| crystal | system | functional | remark | result |
|---|---|---|---|---|
| amorphous HfO2 surface with an OH density of 6.7 nm⁻² | tetraisopropoxohafnium adsorbed on a full inhibitor layer of (dimethylamino)trimethylsilane (bound by SiMe3(NMe2) + H* → SiC3H9* + C2H7N; 2.5 per nm²), less one molecule per cell,, 1.19 nm² cell | optB88-vdW//r2SCAN+rVV10 | not checked against measurements; one patch of a glass that a learned potential made | molecular adsorption energy (negative if bound) -1.59 eV |
| bare Mo(110) slab | reaction [C8H17S]* + MoO2Cl2 → Cl* + [C8H17S]MoO2Cl at a full inhibitor layer of 1-octanethiol (bound by OctSH → C8H17S* + ½ H2; 5.9 per nm²), less one molecule per cell,, 1.54 nm² cell | rev-vdW-DF2//r2SCAN+rVV10 | not checked against measurements; the reference layer relaxed to a lower form | reaction energy (from the separated reactants to the separated products) 1.87 eV |
| bare Cu(111) slab | reaction Cu-[C4H11Si]* + HfCl4 → Cu-HfCl3* + [C4H11Si]Cl at a full inhibitor layer of butylsilane (bound by SiH3(nBu) → SiC4H11* + ½ H2; 6.1 per nm²), 1.48 nm² cell, gas at 10 Pa | transition-state theory on r2SCAN+rVV10 | not checked against measurements; a surface atom is drawn up, over an unknown barrier; from a constrained structure, not a true saddle; with estimated vibrations | log10 of the prefactor of the reaction from the adsorbed state in s⁻¹ (250 °C) 12.7; log10 of the rate constant of the reaction from the adsorbed state in s⁻¹ (250 °C) -51.6 |
| wurtzite CoO(0001) with 5.7 bridging OH per nm² (a model of native cobalt oxide) | reaction Mo(NtBu)2(NMe2)2 → Mo(NtBu)2(NMe2)* + NMe2* (Mo(NtBu)2(NMe2)2 = bis(tert-butylimido)bis(dimethylamido)molybdenum), 1.40 nm² cell | rev-vdW-DF2//r2SCAN+rVV10 | not checked against measurements; this method nearly closes the oxide's gap | reaction energy (from the separated reactants to the adsorbed products) -1.36 eV |
| amorphous MoO3 slab with a surface OH density of 4.1 per nm², modeling the native oxide on molybdenum | H2O adsorbed on a full inhibitor layer of 3-hexyne (bound by hexyne + H* → C6H11*; 2.7 per nm²), 1.46 nm² cell, gas at 10 Pa | transition-state theory on optB88-vdW//r2SCAN+rVV10 | r2SCAN+rVV10 missed its lab check on layers' densities and losses; one patch of a glass that a learned potential made | log10 of the equilibrium fractional coverage by the intact molecule, ignoring reactions (250 °C) -4.1 |
| Si(100)-(2×1), with one H on each dimer atom, carrying the product of Si-H* + MoO2Cl2 → Si-MoO2Cl* + HCl (with one of its O inserted into a bond of the surface) | reaction MoOCl(μ-O)* + H2 → MoHCl(OH)(μ-O)*, 1.18 nm² cell | r2SCAN+rVV10 | not checked against measurements; a barrierless path may exist; a spin crossing wasn't calculated; a structure isn't fully relaxed; its electronic state is in doubt; the path was followed in a higher electronic state; the precursor's own reaction is doubtful | transition-state energy (relative to the separated reactants) 0.89 eV |
| (110) face of tungsten with a half monolayer of atomic oxygen adsorbed in threefold hollow positions (2×1 periodicity) | reaction Mo(CO)6 → Mo(CO)5* + CO*, 1.13 nm² cell, gas at 10 Pa | transition-state theory on rev-vdW-DF2//r2SCAN+rVV10 | this method missed its lab check on sticking probabilities; a bond of the adsorbed molecule is much longer than in the gas | Arrhenius activation energy of the reaction from the adsorbed state (250 °C) 0.28 eV; log10 of the rate constant of the reaction from the adsorbed state in s⁻¹ (250 °C) 9.6; log10 of the forward rate per site in s⁻¹, ignoring the reverse reaction (250 °C) 1.4 |
| bare Ru(0001) slab | reaction [C4H10O3Si]H* + Hf(NMe2)4 → [C4H10O3Si]Hf(NMe2)3* + HNMe2 (Hf(NMe2)4 = tetrakis(dimethylamido)hafnium) at a full inhibitor layer of butyltrihydroxysilane (bound by Si(nBu)(OH)3 → SiC4H11O3* + ½ H2; 5.1 per nm²), less one molecule per cell,, 1.57 nm² cell | r2SCAN+rVV10 | not checked against measurements; a product has no bond to the surface, and might desorb; the reference layer relaxed to a lower form | reaction energy (from the separated reactants to the adsorbed products) -0.57 eV; reaction energy (from the separated reactants to the separated products) -0.18 eV |
| bare TiN(100) | reaction [C6H6N]* + Ru(cymene)(chd) → [C6H6N]Ru(cymene)* + chd (Ru(cymene)(chd) = (1,3-cyclohexadiene)(p-cymene)ruthenium) at a full inhibitor layer of aniline (bound by aniline → C6H6N* + ½ H2; 4.5 per nm²), 1.78 nm² cell, gas at 10 Pa | transition-state theory on rev-vdW-DF2//r2SCAN+rVV10 | not checked against measurements; from a constrained structure, not a true saddle; the final products' energy is unknown; with estimated vibrations | log10 of the net rate per site in s⁻¹, ignoring competing reactions (150 °C) -74.9; log10 of the net rate per site in s⁻¹, ignoring competing reactions (250 °C) -61.1; log10 of the net rate per site in s⁻¹, ignoring competing reactions (350 °C) -51.6 |
| amorphous SiO2 with 4.1 OH per nm² | reaction O-H* + Ru(EtCp)2 → O-Ru(EtCp)* + EtCpH (Ru(EtCp)2 = bis(ethylcyclopentadienyl)ruthenium) at a full inhibitor layer of 2,2,6,6-tetramethyl-3,5-heptanedione (enol) (bound by Hthd + OH* → C11H19O2* + H2O; 1.4 per nm²), less one molecule per cell,, 1.45 nm² cell, gas at 10 Pa | transition-state theory on rev-vdW-DF2//r2SCAN+rVV10 | not checked against measurements; one patch of a glass that a learned potential made; the slab has a lower form; with estimated vibrations | log10 of the rate constant of desorption of the gaseous product in s⁻¹ (250 °C) -1.0 |
| bare Ta(110) slab | reaction MoCl5 → MoCl4* + Cl* at a full inhibitor layer of aniline (bound by aniline → C6H6N* + ½ H2; 2.4 per nm²), 1.23 nm² cell, gas at 10 Pa | transition-state theory on r2SCAN+rVV10 | not checked against measurements; the adsorbed precursor is ionized, so this holds only at about one per cell; with estimated vibrations | log10 of the forward rate per site in s⁻¹, ignoring the reverse reaction (400 °C) 4.1 |
| amorphous Si3N4, surface groups: 4.3 NH2/nm² + 4.3 NH/nm² | reaction N-H* + Ru(tmm)(CO)3 → N-Ru(CO)3(tmm·H)* (Ru(tmm)(CO)3 = tricarbonyl(trimethylenemethane)ruthenium) at a full inhibitor layer of 1,2-ethanedithiol (bound by ethanedithiol + NH2* → C2H5S2* + NH3; 3.4 per nm²), less one molecule per cell,, 1.16 nm² cell | HSE06-D3(BJ)//r2SCAN+rVV10 | not checked against measurements; from a constrained structure, not a true saddle; its edge-sharing tetrahedra may be unusually reactive; one patch of a glass that a learned potential made; the reference layer relaxed to a lower form; the slab has a lower form; the true top may be higher | transition-state energy (relative to the separated reactants) 0.63 eV; shift of the transition-state energy by the inhibitor (inhibited less uninhibited surface, each at its best site) 0.28 eV |
| bare amorphous Al2O3 surface | (1-ethyl-1,4-cyclohexadiene)(ethylbenzene)ruthenium adsorbed, 1.11 nm² cell, gas at 10 Pa | transition-state theory on r2SCAN+rVV10 | crowded by its periodic images; includes a rearrangement of the surface; one patch of a glass that a learned potential made | log10 of the equilibrium fractional coverage by the intact molecule, ignoring reactions (250 °C) 0.0 |
| hydroxylated monoclinic ZrO2 (-111) surface with a bridging OH density of 4.5 nm⁻² | reaction Ru(acac)3 → RuC15H21O6* (in which its C bonds to the surface's O; Ru(acac)3 = tris(acetylacetonato)ruthenium), 1.33 nm² cell | r2SCAN+rVV10 | this method missed its lab check on barriers; crowded by its periodic images | transition-state energy (relative to the separated reactants) -0.80 eV |
| bare CoSi2(111), ending in a Si-Co-Si trilayer | reaction Mo(CO)6 → Mo(CO)5* + CO*, 1.10 nm² cell | RPBE//r2SCAN+rVV10 | r2SCAN+rVV10 missed its lab check on barriers; a higher saddle may lie on the way; a lower, reacted state exists; includes a rearrangement of the surface; other bonds change too; the adsorbed molecule has a nearly broken bond | activation barrier (from the adsorbed state) 0.17 eV |
| (0001) facet of wurtzite-type ZnO bearing 5.6 bridging hydroxyl (OH) groups per square nanometer | reaction HfCl4 → HfCl3* + Cl* at a full inhibitor layer of butanethiol (bound by BuSH + OH* → C4H9S* + H2O; 5.5 per nm²), less one molecule per cell,, 1.44 nm² cell, gas at 10 Pa | transition-state theory on ωB97M-V//r2SCAN+rVV10 | not checked against measurements; from a constrained structure, not a true saddle; in the adsorbed product the ligand only bridges to the surface; other bonds change too; the polar slab has an unscreened field; the top may be a constrained point on the way into the layer; the top of the way in, as none of the reaction's own was located; with estimated vibrations | log10 of the net rate per site in s⁻¹, ignoring competing reactions (150 °C) -2.1; log10 of the net rate per site in s⁻¹, ignoring competing reactions (250 °C) -1.9; log10 of the net rate per site in s⁻¹, ignoring competing reactions (350 °C) -1.8 |